Calculated properties

Within RPBE//rev-vdW-DF2, the reaction cyclo[CCCHCHCH]* → CHCHCCCH* on Co/Si-terminated CoSi(100) precovered with 16.2 Si per nm² (1.17 nm² of surface per periodic cell) (remark: the surface itself rearranges; the layer rearranges into a lower form than its reference; an adsorbed state may be short-lived; the barrier may be far too high, as the path may not begin at the reactant's lowest pose; the layer is metastable) is found to have a reverse activation barrier from the adsorbed product of 1.97 eV.